Calculated properties

| compound | symmetry | functional | net spin moment [μB/atom] |
|---|---|---|---|
| CuCrO2 | P63/mmc | r2SCAN | 0.8 |